Simulation summary

monoclinic NaH5P2O6 [Cc] / r2SCAN shifted to the HSE06 gap / n(0) 1.54 / high-frequency dielectric constant ε∞ 2.38 / n at 589 nm 1.55 / long-wavelength Δn 0.013 / birefringence Δn at 589 nm 0.014 / Abbe number (νd) 74
rhombohedral ScZr3F15 [R-3c] / r²SCAN / conduction-band density-of-states effective mass 8.1 m₀ / effective density of states at the conduction band edge at 300 K 5.8e+20 per cm³ / energy separation to the next conduction band 0.01 eV / effective mass of holes 18 m₀ / density of states effective mass of holes 23 m₀ / effective density of states in the valence band at 300 K 2.8e+21 per cm³
orthorhombic SrCr6Ge6 [Amm2] / r²SCAN / highest spin moment in any atom-centred sphere 3.08 μB
monoclinic ZrV(PO4)2 [C2/m] / HSE / computed minimum direct band gap 2.46 eV
rhombohedral CaLaSbTe [R3m] / r2SCAN+rVV10 / bandgap pressure coefficient αP -61.8 meV/GPa / computed volume deformation potential of the band gap aV 2.85 eV / computed rate of change of the minimum vertical gap with the natural logarithm of volume 2.14 eV / bulk modulus B 46.2 GPa
cubic BaIn2O4 [Fd-3m] / r²SCAN / B0 121 GPa
orthorhombic Ba3Sr5Mo8O24 [P222] / r2SCAN+U / V/N 13.2 Å^3/atom
monoclinic Ba2MgIn2Bi4 [C2/m] / r2SCAN+rVV10 / first-neighbor distance r(In–Bi) 2.94 Å / first-neighbor distance r(Mg–Bi) 3.21 Å / first-neighbor distance r(Ba–Bi) 3.53 Å
orthorhombic Nd3N2SeBr [Pnma] / r2SCAN+rVV10 / first-neighbor distance r(Nd–N) 2.16 Å / first-neighbor distance r(Nd–Se) 2.92 Å / first-neighbor distance r(Nd–Br) 3.08 Å
Ti6CoAs2 [P-62m] / r²SCAN / plasma frequency ωp 1.93 eV / root mean square (RMS) electron velocity on the Fermi surface 2.10 ×10⁵ m/s / figure of merit ρ0λ 30.9 ×10⁻¹⁶ Ω m² / minimum plasma energy ħω_p 1.24 eV / plasma frequency along the direction where it is highest 2.85 eV / product of resistivity and electron mean free path along the most favourable axis 14.9 ×10⁻¹⁶ Ω m²
hexagonal GdHSe [P-6m2] / r²SCAN / formation energy -1.64 eV/atom
Ti3Ru2Zn [P4/mmm] / r²SCAN / real permittivity ε′ at 633 nm 6.3 / imaginary dielectric function ε2(633 nm) 31
rhombohedral Mg4Cu2Zn [R-3m] / r²SCAN / V/N 17.5 Å^3/atom
tetragonal Sr2InBi4 [P-4m2] / r2SCAN+rVV10 / Sr 4d projected DOS at the Fermi level (states/eV per Sr atom) 0.39 / In 5s projected DOS at the Fermi level (states/eV per In atom) 0.007 / In 5p projected DOS at the Fermi level (states/eV per In atom) 0.061 / Bi 6s projected DOS at the Fermi level (states/eV per Bi atom) 0.017 / Bi 6p projected DOS at the Fermi level (states/eV per Bi atom) 0.84
orthorhombic Cu3NbTe2Se2 [Cmm2] / r2SCAN+rVV10 / number of electrons in occupied 5p states per Te atom 4.4 / occupied Te 5p band center relative to the valence band maximum -2.93 eV / number of electrons in occupied 4p states per Se atom 4.6 / occupied Se 4p band center relative to the valence band maximum -3.54 eV
tetragonal Li2BaBr4 [I-42d] / r2SCAN+rVV10 / mean atoms-in-molecules (AIM) charge on Li 0.90 e / mean atoms-in-molecules (AIM) charge on Ba 1.57 e / mean atoms-in-molecules (AIM) charge on Br -0.84 e
cubic SnSbF6 [Fm-3m] / r²SCAN / mean atoms-in-molecules (AIM) basin volume for Sn 13.8 Å^3 / mean atoms-in-molecules (AIM) basin volume for Sb 15.5 Å^3 / mean atoms-in-molecules (AIM) basin volume for F 17.6 Å^3
monoclinic La3Mg7Ga4 [C2/m] / r²SCAN / L* 80 / a* coordinate in CIELAB color space 1 / b* value -1 / C*ab 1
monoclinic SiSe2F5 [C2/m] / r2SCAN+rVV10 / elastic stiffness constant C46 14.3 GPa
SrRu2Ga2C [P4/mmm] / r²SCAN / formation energy -0.35 eV/atom
monoclinic KPd(SO4)2 [C2/m] / r²SCAN / mean atoms-in-molecules (AIM) charge on K 0.91 e / mean atoms-in-molecules (AIM) charge on Pd 1.48 e / mean atoms-in-molecules (AIM) charge on S 4.05 e / mean atoms-in-molecules (AIM) charge on O -1.31 e
rhombohedral CaY2Cu9 [R-3m] / r²SCAN / mean atoms-in-molecules (AIM) charge on Ca 1.38 e / mean atoms-in-molecules (AIM) charge on Y 1.51 e / mean atoms-in-molecules (AIM) charge on Cu -0.49 e
hexagonal ZrNiAs [P63/mmc] / r²SCAN / number of electrons in occupied 4d states per Zr atom 3.2 / EF-referenced center of mass of the occupied Zr 4d partial DOS -3.15 eV / number of electrons in occupied 3d states per Ni atom 8.8 / EF-referenced center of mass of the occupied Ni 3d partial DOS -2.52 eV / number of electrons in occupied 4s states per As atom 1.5 / EF-referenced center of mass of the occupied As 4s partial DOS -12.56 eV
Sr3MnTa2O9 [P-3m1] / r2SCAN+U shifted to the HSE06 gap / direct absorption edge (α = 1 μm⁻¹) 4.09 eV / computed absorption onset energy minus bandgap 1.16 eV / direct absorption edge (α = 10 μm⁻¹) 5.03 eV / direct-transition absorption coefficient α(589 nm) 0.00 per μm / theoretical maximum power conversion efficiency of a 0.5 μm thick solar cell from direct absorption 1.1 %
MnRhP2 [Pmc21] / r²SCAN / elastic stiffness constant C11 199 GPa / elastic stiffness constant C12 77.7 GPa / elastic stiffness constant C13 50.1 GPa / elastic stiffness constant C22 228 GPa / elastic stiffness constant C23 61.7 GPa / elastic stiffness constant C33 225 GPa
rhombohedral RaSrS2 [R-3m] / r2SCAN+rVV10 / m* of holes parallel to the (001) plane 1.1 m₀ / hole effective mass along [001] 1.1 m₀
Cr4InGeC2 [P-6m2] / r²SCAN / real permittivity ε′ at 633 nm 8.0 / imaginary dielectric function ε2(633 nm) 22
monoclinic Bi2RuO5 [P21/c] / HSE / computed band gap 1.66 eV
orthorhombic Y3Zn3Ga [Imm2] / r²SCAN / mean atoms-in-molecules (AIM) charge on Y 1.49 e / mean atoms-in-molecules (AIM) charge on Zn -1.14 e / mean atoms-in-molecules (AIM) charge on Ga -1.05 e
monoclinic CaY2ScBi4 [P2/m] / r2SCAN+rVV10 / volume-normalised absorption cross-section of a small spherical particle in water over 400–700 nm 14 μm²/μm³ / volume-normalised absorption cross-section of a small spherical particle in water over 700–1350 nm 7.6 μm²/μm³
tetragonal CaYIrAg [P4mm] / r²SCAN / plasma frequency ωp 5.10 eV / root mean square (RMS) electron velocity on the Fermi surface 6.41 ×10⁵ m/s / figure of merit ρ0λ 13.1 ×10⁻¹⁶ Ω m² / minimum plasma energy ħω_p 4.86 eV / plasma frequency along the direction where it is highest 5.56 eV / product of resistivity and electron mean free path along the most favourable axis 11.5 ×10⁻¹⁶ Ω m²
Ag2ZnSnTeS3 [Cm] / r2SCAN+rVV10 shifted to the HSE06 gap / computed absorption onset energy minus bandgap 0.08 eV / direct absorption edge (α = 10 μm⁻¹) 2.40 eV / direct-transition absorption coefficient α(589 nm) 7.4 per μm / theoretical maximum power conversion efficiency of a 0.5 μm thick solar cell from direct absorption 26.4 %